Simulation summary

ordered SnTe0.75Se0.25 (space group Pm-3m, #221); SevenNet-l3i5 (machine-learned potential) (remark: doubtful: the cell and its end members may not have kept one structure); energy of mixing from SnTe and SnSe in the Fm-3m structure: 22.22 meV/atom
Sn2TeSe (space group P4/mmm); HISS (remark: doubtful: the cell and its end members may not have kept one structure); energy of mixing from SnTe and SnSe in the Fm-3m structure: 35.69 meV/atom